| crystal | space group | observed | theory | result |
|---|---|---|---|---|
| BeAlO(PO4) | Pnma | - | DFT-r2SCAN | D$_{calc}$ 3.23 g/cc; energy relative to competing phases 31 meV/atom; cohesive energy per atom 5.98 eV per atom |
| Mg2Si3Te4S4 | I-42m | - | r2SCAN+rVV10 | D$_{calc}$ 3.04 g/cc; energy relative to competing phases 132 meV/atom; cohesive energy per atom 3.72 eV per atom |
| CoAlO3 | R-3 | - | DFT-r2SCAN | D$_{calc}$ 5.22 g/cc; energy relative to competing phases 49 meV/atom; cohesive energy per atom 5.64 eV per atom |
| Cu9Nb10F60 | I4/m | - | r2SCAN+U | D$_{calc}$ 2.28 g/cc; energy relative to competing phases 43 meV/atom |
| Er2LuC2 | P3m1 | - | DFT-r2SCAN | D$_{calc}$ 9.07 g/cc; energy relative to competing phases -6 meV/atom; D(E$_F$) 0.24 per eV per atom |
| BiCoMn$_2$O$_6$ | P2$_1$/c, no. 14 | - | r2SCAN+U+rVV10 | D$_{calc}$ 7.03 g/cc; energy relative to competing phases 62 meV/atom |
| MnFeF$_5$ | P2$_1$/c, no. 14 | - | r2SCAN+U | D$_{calc}$ 3.79 g/cc; energy relative to competing phases 16 meV/atom |
| TlGaSe$_2$ | Cc, no. 9 | TlGaSe2 (C2/c): density 6.34 g/cm³ (single crystal, 293 K) | r2SCAN+rVV10 | D$_{calc}$ 6.47 g/cc; energy relative to competing phases -81 meV/atom; cohesive energy per atom 3.37 eV per atom |
| Ag$_4$WTe$_4$ | P$\bar{1}$, no. 2 | - | r2SCAN+rVV10 | D$_{calc}$ 8.62 g/cc; energy relative to competing phases 37 meV/atom; cohesive energy per atom 3.51 eV per atom; D(E$_F$) 0.11 per eV per atom |
| Ba3Zr2S7 | P42/mnm | - | r2SCAN+rVV10 | D$_{calc}$ 4.26 g/cc; energy relative to competing phases -1 meV/atom; cohesive energy per atom 5.56 eV per atom |
| α-quartz GeO2 | P3121 | density 4.25 g/cm³ (hexagonal, 298 K), cohesive energy 4.9094 eV per atom (hexagonal, 0 K) | DFT-r2SCAN | D$_{calc}$ 4.25 g/cc; energy relative to competing phases 58 meV/atom; cohesive energy per atom 4.95 eV per atom |
| zincblende BN | - | density 3.48 g/cm³ (cubic, zincblende, theoretical density) | DFT-PBEsol | D$_{calc}$ 3.52 g/cc; energy relative to competing phases -1209 meV/atom |
| Al$_3$MoO$_6$ | R$\bar{3}$, no. 148 | - | DFT-r2SCAN | D$_{calc}$ 4.97 g/cc; cohesive energy per atom 6.27 eV per atom |
| CrIrO$_6$ | R$\bar{3}$, no. 148 | - | DFT-r2SCAN | D$_{calc}$ 6.74 g/cc; energy relative to competing phases 243 meV/atom; cohesive energy per atom 4.41 eV per atom; D(E$_F$) 0.67 per eV per atom |
| YBiIn$_2$O$_6$ | Pmc2$_1$, no. 26 | - | r2SCAN+rVV10 | D$_{calc}$ 7.86 g/cc; energy relative to competing phases 29 meV/atom; cohesive energy per atom 5.18 eV per atom |
| Bi$_2$CoO$_5$ | P1, no. 1 | - | r2SCAN+U+rVV10 | D$_{calc}$ 8.92 g/cc; energy relative to competing phases 39 meV/atom; D(E$_F$) 0.21 per eV per atom |
| LiMnF$_4$ | I4$_1$md, no. 109 | - | r2SCAN+U | D$_{calc}$ 3.43 g/cc; energy relative to competing phases -12 meV/atom |
| LaYAl$_2$O$_6$ | R32, no. 155 | - | DFT-r2SCAN | D$_{calc}$ 5.95 g/cc; energy relative to competing phases 32 meV/atom; cohesive energy per atom 6.82 eV per atom |
| VIrBe2 | Fm-3m | - | DFT-r2SCAN | D$_{calc}$ 9.88 g/cc; cohesive energy per atom 5.25 eV per atom; D(E$_F$) 0.857 per eV per atom |
| Ni2TeS2 | P-1 | - | r2SCAN+rVV10 | D$_{calc}$ 5.67 g/cc; energy relative to competing phases 64 meV/atom; cohesive energy per atom 4.06 eV per atom; D(E$_F$) 0.47 per eV per atom |
| Y$_3$InN$_4$ | R$\bar{3}$m, no. 166 | - | DFT-r2SCAN | D$_{calc}$ 6.43 g/cc; energy relative to competing phases 41 meV/atom; cohesive energy per atom 5.69 eV per atom |
| MgCo$_2$O$_3$ | Cmmm, no. 65 | - | r2SCAN+U | D$_{calc}$ 5.51 g/cc; energy relative to competing phases -2 meV/atom |
| MgC | P4$_2$/mnm, no. 136 | - | r2SCAN+rVV10 | D$_{calc}$ 2.09 g/cc; energy relative to competing phases 330 meV/atom; cohesive energy per atom 4.43 eV per atom; D(E$_F$) 0.27 per eV per atom |
| BaInNb$_2$N$_5$ | Pnma, no. 62 | - | DFT-r2SCAN | D$_{calc}$ 5.78 g/cc; energy relative to competing phases 14 meV/atom; cohesive energy per atom 5.52 eV per atom |
| Fe$_3$ScO$_6$ | C2/c, no. 15 | - | r2SCAN+U | D$_{calc}$ 4.52 g/cc; energy relative to competing phases 68 meV/atom |
| KLaNiN$_2$ | Cmce, no. 64 | - | DFT-r2SCAN | D$_{calc}$ 4.70 g/cc; energy relative to competing phases 120 meV/atom; cohesive energy per atom 4.39 eV per atom |
| Hf2VMoSb2 | P-4m2 | - | DFT-r2SCAN | D$_{calc}$ 10.63 g/cc; energy relative to competing phases 156 meV/atom; cohesive energy per atom 4.99 eV per atom; D(E$_F$) 0.65 per eV per atom |
| InAl$_3$N$_4$ | P2$_1$, no. 4 | - | DFT-r2SCAN | D$_{calc}$ 4.55 g/cc; energy relative to competing phases 16 meV/atom |
| PtAu2CrO6 | Pc | - | r2SCAN+U | D$_{calc}$ 9.94 g/cc; energy relative to competing phases 27 meV/atom; D(E$_F$) 0.25 per eV per atom |
| Nb3MnP4 | P-6m2 | - | r2SCAN+rVV10 | D$_{calc}$ 6.08 g/cc; energy relative to competing phases 14 meV/atom; cohesive energy per atom 5.72 eV per atom; D(E$_F$) 0.35 per eV per atom |
| TaVRu2 | I4/mmm | - | DFT-PBEsol | D$_{calc}$ 12.51 g/cc; energy relative to competing phases 104 meV/atom; D(E$_F$) 1.41 per eV per atom |
| Fe3AsO6 | Cm | - | r2SCAN+U | D$_{calc}$ 3.74 g/cc; energy relative to competing phases 196 meV/atom |